DFT results

compound & space group & method & result \\
\hline
SnSiO4 & C2221 & r2SCAN & unit-cell parameter a 7.206 Å; unit cell dimension b 7.228 Å; cell parameter along the c axis 7.417 Å; density 3.624 g/cm3; mean distance to the closest neighbouring atom 1.677 Å; smallest interatomic separation 1.626 Å \\
monoclinic GeSiN2O & Cm & PBE & unit-cell parameter a 5.678 Å; unit cell dimension b 9.171 Å; cell parameter along the c axis 5.037 Å \\